Simulation summary

| Crystal | Space group | Method | Result |
|---|---|---|---|
| Mg14MnSn | Amm2 | r²SCAN | calculated band gap 0.00 eV |
| Rb2WCl6 | C2/m | r²SCAN+U+rVV10 | elastic constant (C44) 4.8 GPa; elastic constant (C55) 3.6 GPa; elastic constant (C66) 10.6 GPa; elastic constant (C15) -5.8 GPa; elastic constant (C25) 5.4 GPa; elastic constant (C35) 0.1 GPa |